- rhombohedral ordered Sc0.5In0.25Ga0.25N [#160]: DFT-LDA (remark: doubtful: it includes the strain energy of another functional's geometry) formation energy -1.2 eV/atom
- trigonal Ta3TiVN5 [#156]: DFT (PBEsol) formation energy -1.4 eV/atom
- TaNb2Pt3 [P4/mmm]: MACE-MPA-0 (machine-learned potential) formation energy -0.7 eV/atom
- orthorhombic ordered Hf0.75Ti0.25N [#47]: hybrid DFT (HSE06) formation energy -1.8 eV/atom
- orthorhombic ZrIr [#63]: PET-OMat-S (machine-learned potential) formation energy -0.8 eV/atom
- tetragonal TaNbIn [#107]: r2SCAN+SOC formation energy 0.0 eV/atom
- rhombohedral NaLi2BiBr6 [#146]: AM05 formation energy -1.3 eV/atom
- La2Rh4NiPdB2 [I4/mmm]: DFT (r2SCAN) formation energy -0.7 eV/atom
- tetragonal Y3Ru2In [#123]: DFT (r2SCAN) formation energy -0.5 eV/atom
- monoclinic ordered Hf0.5Zr1.5ZnN [#8]: DFT (r2SCAN) formation energy -1.1 eV/atom
- rhombohedral Sn2BiSbSe5 [#160]: vdW-DF-cx formation energy -0.4 eV/atom
- HfNb2Te6 [P-31m]: r2SCAN+D3(BJ) formation energy -0.6 eV/atom